DD-PBE0 run on amorphous indium silicon oxide (In:Si = 5:1 in atomic ratio) with interstitial hydrogen, average over samples (remark: a learned potential made the glass; the activation energy is too high, to judge by measurements on In-Ga-Zn oxides) finished: Em (long-range, from the deepest site), q = +1 = 1.40 eV